{"compound": "MgCd2BeS4", "space_group": "Pm", "method": "LDA", "remark": "doubtful: it includes the strain energy of another functional's geometry", "E_f [eV/atom]": -0.9}
{"compound": "In2Al2P3As", "space_group": "P-4m2", "system": "-1.5% uniaxial strain along [110]", "method": "PBEsol", "atomic volume [Å^3/atom]": 23}
{"compound": "ScAlSi2O7", "space_group": "C2", "method": "PBEsol", "low-frequency dielectric constant": 11}
{"compound": "Sn3Si5GeC3", "space_group": "Cm", "method": "PBEsol", "remark": "without LO-TO splitting", "highest-frequency Γ mode without LO–TO splitting [1/cm]": 710}
{"compound": "hexagonal close-packed Al", "method": "vdW-DF3-opt1", "remark": "without LO-TO splitting", "highest-frequency Γ mode without LO–TO splitting [1/cm]": 304}
{"compound": "Zn2Ca2AsS2Cl", "space_group": "Imm2", "method": "r2SCAN+D3(BJ)-ATM", "conduction-band effective mass [m₀]": 0.25}
{"compound": "Zr-Co-Pt-Zn compound ZrCoPtZn", "space_group": "F-43m", "system": "in the ZrCoNiZn lattice", "method": "PBEsol", "min. optical phonon freq. at Γ (imag. as negative) [1/cm]": 172.0}
{"compound": "CdI2-type NiO2", "method": "r2SCAN+D3(BJ)", "atomic volume [Å^3/atom]": 10}